- gas-phase reaction Ti(NCO)(OMe)3 → Ti(OMe)3 + NCO: a collision-limit estimate on ωB97M(2)//PBE0-D3(BJ) (remark: not checked against measurements) upper-bound log10 k(p→∞) at 200 °C, with k in s⁻¹ -28.1, upper-bound log10 k(p→∞) at 300 °C, with k in s⁻¹ -19.8, upper-bound log10 k(p→∞) at 400 °C, with k in s⁻¹ -13.9
- H-terminated Si₀.₅Ge₀.₅(100)-(2×1) with one H per dimer atom, etch step (*Si)GeF3 + HF(g) + H2O(g) → *SiH + GeF4(g) + H2O(g) (HF breaking the last Ge-Si back bond, with H2O as the proton's relay; once the site has reacted with 2 HF), at the Ge atom initially coordinated to three F at 1.73, 1.75 and 1.75 Å and one Si at 2.39 Å, breaking the 2.39 Å bond, 1.22 nm² supercell: RPBE//r²SCAN+rVV10 (remark: not checked against measurements; one random arrangement of the alloy) total binding energy of the two coadsorbed reactants relative to the free molecules and surface (negative if bound) -0.36 eV
- In-Ga-Zn oxide (amorphous, 1:1:2 metal atomic ratio), In atom (with a share of the trapped electrons; neighbours O at 2.17, 2.18, 2.50 and 2.53 Å; nearest metal Zn at 2.66 Å; 1.79 Å from the defect) at an O vacancy holding one H (charge -1; as H on metal; the missing O was bonded to 1 In and 3 Zn; nearest metals Zn at 1.7 Å, In at 1.8 Å, Zn at 2.2 Å, Zn at 2.5 Å and Zn at 3.5 Å): LAK ΔSCF on r²SCAN geometries (remark: not checked against measurements; a learned potential made the glass; it may ionize in a larger cell; metals trap two of the electrons, and in HSE06 such forms are almost never as stable as charge +1; without the cell's charged background, about 0.2 eV higher per unit of positive charge) In 3d chemical shift in binding energy, referenced to the average of all In sites in the defect-free film -0.83 eV
- bare monoclinic HfO2(001), As atom (bonded to 3 H, and to Hf of the surface) of intact adsorbed AsH3, coverage 0.95 per nm²: HSE06 ΔSCF on r²SCAN+rVV10 geometries (remark: not checked against measurements; the surface is metastable, as it has a lower form) ΔEB(As 3d5/2) relative to As bound to 3 H in AsH₃(g) -0.10 eV
- a-Ga-Zn-O (cation ratio Ga:Zn = 5:1), O atom (bonded to 3 Ga; 3.79 Å from the defect) at interstitial H (charge -1; as a hydroxyl; nearest metals Ga at 2.3 Å, Zn at 2.4 Å, Ga at 2.6 Å, Ga at 3.1 Å and Zn at 3.2 Å): r²SCAN (remark: such values missed their lab check; a learned potential made the glass; metals trap two of the electrons) C_Q(¹⁷O) 6.56 MHz, asymmetry parameter of the nuclear quadrupole interaction 0.21
- unsupported (001) nanosheet of 4 cation layers taken from the Pbcn polymorph of SnO₂ (isostructural with α-PbO₂), hkl relative to a 4.7 Å × 5.7 Å × 5.2 Å cell, unpassivated: r²SCAN+rVV10 (remark: not checked against measurements; it may have no barrier to the lower form; only metastable) cation interlayer distance d_1,2, counted from the surface and averaged over the two sides of the slab 2.600 angstrom, cation interlayer distance d_2,3, counted from the surface and averaged over the two sides of the slab 2.640 angstrom
- Ni3Si in Pm-3m, S trapped at a vacancy of Ni: RPBE on rescaled r²SCAN geometries (remark: not checked against measurements; the small cell strains the interstitial, raising its energy) log10 of the vacancy concentration per host atom required to trap 50% of the S at 100 °C -41.0, log10 of the vacancy concentration per host atom required to trap 50% of the S at 400 °C -23.1, log10 of the vacancy concentration per host atom required to trap 50% of the S at 800 °C -14.8
- gaseous GaBr2I, name: dibromoiodogallium: G0W0@ωB97X-D3(BJ)//ωB97X-D3(BJ) (remark: not checked against measurements) ionization energy of occupied level 8, counted from the highest, degenerate levels grouped 24.3 eV, ionization energy of occupied level 9, counted from the highest, degenerate levels grouped 28.0 eV
- bare (110)-oriented RuO₂ surface, ordered monolayer of the alcohol C4H10O (R-OH → RO* + H*, R = butyl, H* on a surface anion), Γ = 5.1 molecules nm⁻², 2/cell: rev-vdW-DF2 (remark: r2SCAN+rVV10's magnetism here may be an artefact; protons moved, so the layer isn't quite the equation's product; without spin, though the layer may be magnetic) total number of gauche linkages in the tails 0 per cell, mean number of adsorbate–substrate bonds 1 per molecule, bond length ⟨r(O_mol–Ru_surf)⟩ 2.09 angstrom
- dissociative electron attachment to gas-phase TiCl₃(O₂CH) yielding Cl⁻ and TiCl₂(O₂CH): CCSD(T)//ωB97X-D3(BJ) (remark: not checked against measurements; some of this molecule's thresholds have a large triples correction) thermochemical threshold Eth(0 K) -0.17 eV
- α-cristobalite SiO2(101) with 4.9 single silanols per nm², band of the Hf-Cl stretch of Cl bonded to Hf (mixed with the Hf-O stretch of OH bonded to Hf and Si; the lower in wavenumber of 2 such; one mode per cell) at the reacting site after the step O-HfCl3* + MeOH → O-HfCl2(OMe)* + HCl (earlier: HfCl4 binds at O-H and loses Cl as HCl), 1.6 nm² cell: PBEsol (remark: not checked against measurements; the product may have lower forms; less sure, as it couples to atoms that were held) per-cell infrared absorption intensity for light polarized normal to the surface 4.8 km/mol
- amorphous Ga2O3, reaction Ga-O + HF → Ga-F + H-O of one molecule with one Ga-O bond, at one 1.84 Å bond picked for a low transition state, with the attacked Ga bonded to 4 O, and the leaving O to 3 Ga at angles of 94° and 118° to the bond: PBE0-D3(BJ) on r²SCAN+rVV10 geometries (remark: the same calculation in r2SCAN+rVV10 missed its lab check on reaction energies; a learned potential made the glass; other bonds change too; the search is unsure in glasses with a metal; the attacked bond doesn't fully break) reaction energy relative to the gas-phase molecule and the pristine glass (negative = exothermic) -0.81 eV
- α-Al2O3 in R-3c, Bi on Al's site, net spin 1 μB at charge -1 and 0 μB at charge -2: HISS ΔQ (-1/-2) 2.84 amu^½ Å, maximum atomic displacement between charge states -1 and -2 0.27 angstrom
- ordered Hf₀.₅Zr₀.₅O₂ in Pc, #7, complex formed by an O vacancy and a substitutional Ga impurity at the Hf site, O position, neighbour shell 2 Hf + 1 Zr averaging 2.11 Å, spin moment 0 μB at q = -1, 1 μB at q = -2: DD-r²SCAN (remark: such values missed their lab check) E(q = -1, Req of q = -2) − E(q = -1, Req of q = -1) 0.94 eV, S (q = -1, from the q = -2 geometry) 32, effective mode energy in charge state -1, one-dimensional -1/-2 configuration coordinate 23 meV, E(q = -2, Req of q = -1) − E(q = -2, Req of q = -2) 0.91 eV, S (q = -2, from the q = -1 geometry) 37, effective mode energy in charge state -2, one-dimensional -1/-2 configuration coordinate 18 meV
- reaction TaCp(NH)* + H* → Ta(NH)* + CpH* on N-terminated ε-TaN(10-11): harmonic transition-state theory on rev-vdW-DF2 (remark: this method missed its lab check on barriers; the saddle has no imaginary mode on a rigid slab; the surface itself rearranges; the saddle is only one stage's, and another may be higher; DFT didn't follow the whole path; the saddle is mainly another motion than the bond's breaking) log10 of the forward rate constant in site⁻¹ s⁻¹ at 200 °C and unit coverages -28.3, log10 of the forward rate constant in site⁻¹ s⁻¹ at 300 °C and unit coverages -21.1, log10 of the forward rate constant in site⁻¹ s⁻¹ at 400 °C and unit coverages -16.1, log10 of the site-normalized backward rate constant in s⁻¹ at unit coverages, 300 °C -6.9
- amorphous In-Zn oxide (In:Zn = 2:1), O atom (bonded to 2 In and 2 Zn; 3.61 Å from the defect) at an O vacancy (charge 0; the missing O was bonded to 3 In; nearest metals In at 1.7 Å, In at 2.3 Å, In at 2.5 Å, In at 3.0 Å and In at 3.2 Å): HSE06 on r²SCAN geometries (remark: such values missed their lab check; a learned potential made the glass; the structure isn't a minimum in HSE06; the sign means little, as η is near 1) C_Q(¹⁷O) 1.66 MHz
- amorphous InGaZnO4 (cooled at 270 K/ps), Zn atom (with a share of the trapped electrons; neighbours O at 2.01, 2.02 and 2.26 Å; nearest metal Zn at 2.84 Å; 1.58 Å from the defect) at an O vacancy with one H 2.3 Å away (charge -1; as H on metal; the missing O was bonded to 2 In and 2 Zn; the metals nearest to the vacant site are Zn at 1.6 Å, In at 1.8 Å, Zn at 1.9 Å, In at 2.3 Å and Ga at 3.4 Å): r²SCAN ΔSCF (remark: not checked against measurements; a learned potential made the glass; it may ionize in a larger cell; metals trap two of the electrons, and in HSE06 such forms are almost never as stable as charge +1; without the cell's charged background, about 0.2 eV higher per unit of positive charge) Zn 2p chemical shift in binding energy, referenced to the average of all Zn sites in the defect-free film 0.03 eV
- cubic Y₂O₃, complex formed by an interstitial H atom and a substitutional Si impurity at the Y site, charge +1, spin 1/2, on the Y site with 6 O at a mean 2.28 Å, about C1 symmetry, nucleus: O with 1 H at 1.00 Å and 3 Y at 2.26 to 2.37 Å, 3.1 Å from the atom with the most spin: HSE06 (remark: this charge is never the stable one) ¹⁷O principal hyperfine coupling constant (smallest in magnitude) -50.4 MHz, ¹⁷O principal hyperfine coupling constant (middle by magnitude) -50.7 MHz, oxygen-17 hyperfine interaction tensor eigenvalue farthest from zero -96.8 MHz, core contribution to the ¹⁷O Fermi contact term 11.9 MHz
- aqueous etching reaction in which HF acts with HCl to split the Si–N bond of Si(NH₂)₂(OH)-NH₂ (a model cluster for Si3N4), 3 more waters included explicitly, 1 mol dm⁻³ etchant with its components already associated, proceeds associatively: DLPNO-CCSD(T)/CBS//B3LYP-D4 plus ωB97M-V/SMD solvation (remark: this method missed its lab check) ΔG(separated reactants → reactant complex) at 25 °C -34.1 kJ/mol, Gibbs free energy of the first transition state (Si-O bond formation) relative to the separated reactants at 25 °C -27.7 kJ/mol, free energy of intermediate 1 (adduct) at 25 °C with respect to the separated reactants -62.1 kJ/mol, Gibbs free energy of TS2 (2 H transfers) relative to the separated reactants at 25 °C -40.1 kJ/mol, G(INT2, adduct) − G(separated reactants) at 25 °C -102.0 kJ/mol, free energy at 25 °C of the third activated complex (2 hydrogen transfers) with the separated reactants taken as zero -77.6 kJ/mol
- reaction Ni(dmap)2* → Ni(CH3N(CH3)CHCH(CH3)O)(dmap)* + H* on Ni/Si-terminated NiSi(111) precovered with 3.9 CH3 per nm², 1.54 nm² cell, dmap: 1-dimethylamino-2-propoxide: harmonic transition-state theory on optB88-vdW//rev-vdW-DF2 (remark: the same calculation in rev-vdW-DF2 missed its lab check on clean surfaces' barriers; the layer rearranges into a higher form than its reference, and a lower one may exist; may be too fast, as any rise to the separated fragments isn't counted) log10 of the reactive sticking probability at 300 °C, assuming no blocking by the layer 0.0
- freestanding ZrO₂ membrane with (1̄11) faces and 6 cation layers, derived from the monoclinic P21/c polymorph, with 2 H2O taken up on each face, doped with 1 Si for Zr per 44 Å² cell, dopants in the outermost cation layer: r²SCAN on r²SCAN+rVV10 geometries (remark: not checked against measurements; includes a lasting rearrangement of the host; sensitive to the arrangement of H) E_vac offset change vs. undoped film (dopant-side face − far face) 0.76 eV
- pristine Al(111), F atom (in F3S, which has no bond to the surface; bonded to S; F-S 1.58 Å; one of 2 alike) of reacted SF6 (split into F3S (with no bond to the surface) and 3 × F (on Al)), areal coverage of 0.91 per square nanometer: RPBE ΔSCF on r²SCAN+rVV10 geometries (remark: its lab check passed, but had no case like this; other products may be lower; a charge-transfer final state, so the main line may lie higher) F 1s BE (vs. EF, one-point calibration to experiment) 686.39 eV
- antipolar orthorhombic (Pbca) ZrO₂ doped with 6.25 cat.% Ca, charge-compensated by oxygen vacancies on 3.12% of the O sites, epitaxially strained to the (001) plane of the polar phase at +2% biaxial strain, in its own lowest-energy orientation, single Zr₃₀Ca₂O₆₂ SQS: r²SCAN+rVV10 effective coordination number of Ca 5.9, average bond length of Ca 2.330 angstrom, effective coordination number of Zr 6.6, average bond length of Zr 2.150 angstrom, effective coordination number of O 3.4, average bond length of O 2.153 angstrom
- [Bi(C₄H₃O₆)(H₂O)₃] in water, roughly octahedral, singlet, ligand bound by 1 alcohol O and 2 carboxyl O, protonated at alcohol O; ligand, in any protonation state: L-tartrate: ωB97M-V/SMD//B3LYP-D4 with 12 explicit outer waters intrinsic atomic orbital charge summed over the explicit outer waters 0.01 e
- gaseous TiOBr, name: bromooxotitanium: binary-encounter-Bethe (BEB) theory on Hartree-Fock orbitals with an ωB97M-V threshold (remark: not checked against measurements; its ionization threshold is unsure) total electron-impact ionization cross section at 10 eV 0.0548 Å², total electron-impact ionization cross section at 12 eV 0.435 Å²
- excess Rh atom in non-crystalline Sc₂O₃, q = +2, EF = Eg/2 above the VBM, average of the lowest-energy sites of all cells: r²SCAN (remark: not checked against measurements; a learned potential made the glass) solution energy relative to bulk Rh 2.28 eV, E_sol (ref. free Rh atom) -3.13 eV
- gas-phase dissociation TiCl3(hfac)⁺ → TiCl3 + hfac⁺ (rearranged), hfac: hexafluoroacetylacetonato: ωB97M-V//ωB97X-D3(BJ) (remark: not checked against measurements) dissociation energy (T = 0 K) 3.49 eV
- the reaction Cu(P(CH3)3)(Cp)* + O* → Cu(P(CH3)3)* + cyclo[CH(O)CHCHCHCH]* on Cu(111): harmonic transition-state theory on optB88-vdW//rev-vdW-DF2 (remark: the same calculation in rev-vdW-DF2 missed its lab check on barriers; only an estimate, as no saddle converged) log10 of the forward rate constant in site⁻¹ s⁻¹ at 200 °C and unit coverages 7.5, log10 of the forward rate constant in site⁻¹ s⁻¹ at 300 °C and unit coverages 8.3, log10 of the forward rate constant in site⁻¹ s⁻¹ at 400 °C and unit coverages 8.9, log10 of the site-normalized backward rate constant in s⁻¹ at unit coverages, 300 °C 13.0
- MoCl adsorbed on silicon-terminated Mo₃Si(110) after deposition of 5.9 at./nm² of silicon, surface cell area 1.35 nm²: rev-vdW-DF2 d_min(Mo_ads-Mo_surf) 2.49 angstrom, smallest bond length between Mo of the adsorbate and Si of the surface 2.51 angstrom, internal Mo-Cl bond length of the adsorbate 2.31 angstrom
- COOH adsorbed on the Ru(101̄5) surface with 1.8 preadsorbed acetylacetonate ligands per nm², 1.69 nm² cell, acac: acetylacetonate: optB88-vdW//rev-vdW-DF2 (remark: the same calculation in rev-vdW-DF2 missed its lab check on clean surfaces; the clean surface's cell may differ in width) ΔΔE_ads vs. clean surface (positive = weaker binding) -0.33 eV
- wurtzite AlN in P6₃mc, #186, complex formed by an interstitial H atom and a substitutional Zr impurity at the Al site, charge +1, spin 1/2, about Cs symmetry, nucleus: Al with 4 N at 1.88 to 1.90 Å, 3.92 Å from the atom with the most spin, mean of 2 alike: DD-PBE0 on HSE06 geometries (remark: this charge is never the stable one; the sign means little, as η is near 1) ²⁷Al nuclear quadrupole coupling constant (NQCC) 1.97 MHz
- a-In-Zn-O (cation ratio In:Zn = 1:1), Zn atom (bonded to 4 O; 3.28 Å from the defect) at an O vacancy holding one H (charge +1; as H on metal; the missing O was bonded to 1 In and 3 Zn; nearest metals In at 1.8 Å, Zn at 2.1 Å, Zn at 2.3 Å, Zn at 3.1 Å and Zn at 3.3 Å): r²SCAN (remark: not checked against measurements; a learned potential made the glass; includes a lasting rearrangement of the glass; without the cell's charged background, about 0.2 eV higher per unit of positive charge; with the core hole its sign may differ) Zn 1s XPS binding energy shift (initial-state approximation) referenced to the mean of all Zn sites in the defect-free film 0.05 eV, initial-state chemical shift of the Zn 1s XPS binding energy from the same atom's defect-free value 0.05 eV